Simulation summary

Q: What does PBEsol ΔSCF on r²SCAN+rVV10 geometries give for a C atom (bonded to 2 O and C) of intact adsorbed acetic acid on clean a-InGaZnO₄ slab (coverage 0.86 × 10¹⁴ cm⁻²) (remark: not checked against measurements; one small patch, and a learned potential made the glass; at best metastable, as a reacted form is lower; less sure, as electrons probably drifted into a level that the hole pulls down)?
A: The ΔBE(C 1s) vs. C bonded to 2 O and C in AcOH(g) is -0.70 eV.